Calculated properties

formula; space group; method; calculated energy band gap [eV]
C16H19NO; P-1, No. 2; r²SCAN+rVV10; 2.8